fluorine-terminated (101) surface of α-cristobalite SiO₂ with 4.9 F atoms/nm², C atom (in C2H6N; bonded to 3 H and N; one of 2 alike) of reacted Zr(NMe2)4 (split into C6H18FN3Zr (with F from the slab, on O and Si) and C2H6N (on Si)), surface coverage 0.61 nm⁻² by HSE06 ΔSCF on r2SCAN+rVV10 geometries (remark: not checked against measurements; other products may be lower) → carbon 1s core-level binding-energy shift relative to gas-phase TDMAZ C bonded to 3 H and N, averaged over 8 atoms 0.92 eV